Computed values

We ran PET-OMat-S (machine-learned potential) on LaCuGe3 in I4mm (remark: without LO-TO splitting) and found that its top zone-centre optical mode is 224 cm⁻¹.

We ran PBEsol on ordered RbAl0.25Ga0.75Si0.5Ge0.5 in Imm2, no. 44 (remark: without LO-TO splitting) and found that its top zone-centre optical mode is 428 cm⁻¹.